surface-hydroxylated m-HfO2(-111) (2.3 OH_t and 2.3 OH_br per nm²), O atom (in C6H14O3V; bonded to V) of the adsorbed product of the step O-H* + VO(OiPr)3 → O-VO(OiPr)2* + iPrOH, coverage 0.76 × 10¹⁴ cm⁻² | r2SCAN ΔSCF on r2SCAN+rVV10 geometries (remark: its lab check passed, but had no case like this; the product may have lower forms) | BE(O 1s) relative to E_vac of the surface prior to adsorption (single-line experimental calibration): 535.61 eV | O 1s binding energy shift relative to the substrate peak: 0.40 eV | initial-state O 1s chemical shift referenced to the substrate signal: 0.62 eV | ΔBE_final(O 1s) vs. substrate peak: -0.22 eV